Calculated properties

Q: What does HSE06 give for Zr10Mo10B2C13 in P1, no. 1 (middle dopant–dopant configuration) (remark: doubtful: it includes the strain energy of another functional's geometry)?
A: The interaction energy of the pair (negative for attraction) is 0.278 eV.

Task: estimate the PET-OMAD-S (machine-learned potential) result for Ba2ZnSi2SO6 in P1, no. 1 (small pair separation).
Answer: interaction energy of the pair (negative for attraction) 0.789 eV

Task: estimate the PET-OMat-S (machine-learned potential) result for Mg2CuPt11Ga2 in Cm, no. 8 (small pair separation).
Answer: interaction energy of the pair (negative for attraction) -0.124 eV

Task: estimate the PET-OMat-S (machine-learned potential) result for Ga13Pb2Al10N25 in P1, no. 1 (two widely spaced dopants).
Answer: interaction energy of the pair (negative for attraction) 0.661 eV

Q: What does PET-OMat-S (machine-learned potential) give for Ti11PbAl4O2 in P4mm, no. 99 (middle dopant–dopant configuration)?
A: The interaction energy of the pair (negative for attraction) is 0.741 eV.

Q: What does GGA-PBEsol give for Mg11ScB4N12 in Cm (close pair) (remark: doubtful)?
A: The interaction energy of the pair (negative for attraction) is 0.060 eV.

Q: What does SG4 give for Mo2Al2B7C in Fmm2 (far pair) (remark: doubtful: it includes the strain energy of another functional's geometry)?
A: The interaction energy of the pair (negative for attraction) is -0.106 eV.

Q: What does PBEsol+D3(BJ) give for MgZn3Sn2SO7 in P1 (far pair) (remark: doubtful: it includes the strain energy of another functional's geometry)?
A: The interaction energy of the pair (negative for attraction) is -0.376 eV.

Q: What does r²SCAN+D3(BJ)-ATM give for In3Ga9Al12Ge2As22 in Cm (far pair) (remark: doubtful: the reference from which the result counts may be unsound)?
A: The interaction energy of the pair (negative for attraction) is -0.617 eV.

Q: What does PBE0 give for Hf8AgAu7In8 in P-4m2, no. 115 (two widely spaced dopants) (remark: doubtful: it includes the strain energy of another functional's geometry)?
A: The interaction energy of the pair (negative for attraction) is -0.003 eV.

Task: estimate the rev-vdW-DF2 result for La3Rh18Ga2Si10 in C2, no. 5 (small pair separation) (remark: doubtful: it includes the strain energy of another functional's geometry).
Answer: interaction energy of the pair (negative for attraction) 0.018 eV

Task: estimate the r²SCAN+D3(BJ) result for Hg7BiO8 in Cm (close pair) (remark: doubtful).
Answer: interaction energy of the pair (negative for attraction) -0.739 eV

Task: estimate the MS1 result for Mg7PdC4 in Immm (close pair).
Answer: interaction energy of the pair (negative for attraction) -0.448 eV

Q: What does GGA-PBEsol give for Sc4Cu4PO7 in P-6m2, no. 187 (middle dopant–dopant configuration) (remark: doubtful)?
A: The interaction energy of the pair (negative for attraction) is 2.631 eV.

Q: What does r²SCAN give for Ta2Mo2SSe6I in Cm (far pair) (remark: doubtful: it includes the strain energy of another functional's geometry)?
A: The interaction energy of the pair (negative for attraction) is 0.183 eV.

Q: What does HSE06 give for Ba6Cu3Al2Ga19 in P2 (far pair) (remark: doubtful: it includes the strain energy of another functional's geometry)?
A: The interaction energy of the pair (negative for attraction) is 0.123 eV.

Task: estimate the GGA-PBEsol result for a nanosheet of Ta3Mo3S5NSe6 (small pair separation) (remark: doubtful: the reference from which the result counts may be unsound).
Answer: interaction energy of the pair (negative for attraction) -0.575 eV

Task: estimate the LDA result for Ga9TeSe5S3 in P31m, no. 157 (small pair separation) (remark: doubtful: it includes the strain energy of another functional's geometry).
Answer: interaction energy of the pair (negative for attraction) 0.126 eV

Task: estimate the rev-vdW-DF2 result for W8Ge2GaSi13 in Imm2, no. 44 (two widely spaced dopants) (remark: doubtful: it includes the strain energy of another functional's geometry).
Answer: interaction energy of the pair (negative for attraction) 0.279 eV

Task: estimate the PET-OMat-S (machine-learned potential) result for Y6Li2Cu10Sn3Ge9 in P1, no. 1 (small pair separation).
Answer: interaction energy of the pair (negative for attraction) -0.071 eV

Task: estimate the HSE06 result for Y3Cu9ZnGa5 in R32, no. 155 (middle dopant–dopant configuration) (remark: doubtful: it includes the strain energy of another functional's geometry).
Answer: interaction energy of the pair (negative for attraction) -0.002 eV

Q: What does MS2 give for MnIr5Sn6 in P321, no. 150 (two widely spaced dopants) (remark: doubtful: it includes the strain energy of another functional's geometry)?
A: The interaction energy of the pair (negative for attraction) is -0.040 eV.

Q: What does MS0 give for Fr5RbH2Cl4 in Cm (middle pair) (remark: doubtful: it includes the strain energy of another functional's geometry)?
A: The interaction energy of the pair (negative for attraction) is -0.065 eV.

Q: What does r²SCAN give for Ta4Nb2Si2C7P in Cm, no. 8 (middle dopant–dopant configuration) (remark: doubtful: the cells may differ in a second way, such as a distortion that only some of them made, so their differences needn't come from the stated change)?
A: The interaction energy of the pair (negative for attraction) is -2.033 eV.

Task: estimate the GGA-PBEsol result for Ta7Nb7V7C12P2 in P1, no. 1 (middle dopant–dopant configuration) (remark: doubtful: the reference from which the result counts may be unsound).
Answer: interaction energy of the pair (negative for attraction) -0.023 eV

Q: What does HISS give for Hf10MoGe5 in Pm, no. 6 (middle dopant–dopant configuration) (remark: doubtful: it includes the strain energy of another functional's geometry)?
A: The interaction energy of the pair (negative for attraction) is 0.456 eV.

Task: estimate the MS0 result for Cd9Hg6Te2Se13 in Cm, no. 8 (two widely spaced dopants) (remark: doubtful: it includes the strain energy of another functional's geometry).
Answer: interaction energy of the pair (negative for attraction) -0.202 eV

Q: What does SevenNet-0 (machine-learned potential) give for Fe7PdB4 in Amm2, no. 38 (two widely spaced dopants)?
A: The interaction energy of the pair (negative for attraction) is -0.289 eV.

Q: What does r²SCAN give for Ba4Te2PS7 in P1 (close pair) (remark: doubtful: the reference from which the result counts may be unsound)?
A: The interaction energy of the pair (negative for attraction) is -3.906 eV.

Task: estimate the TM result for Hf13Re2Te10 in P1, no. 1 (small pair separation) (remark: doubtful: it includes the strain energy of another functional's geometry).
Answer: interaction energy of the pair (negative for attraction) 1.444 eV

Q: What does HSE06 give for Ni10Ag2ZnSb3 in Pmm2, no. 25 (two widely spaced dopants) (remark: doubtful: it includes the strain energy of another functional's geometry)?
A: The interaction energy of the pair (negative for attraction) is -0.703 eV.

Task: estimate the GGA-PBEsol result for NbZn7Se8 in P-4m2 (far pair) (remark: doubtful: the cells may be in different spin or electronic states, so their differences needn't come from the stated change).
Answer: interaction energy of the pair (negative for attraction) -0.300 eV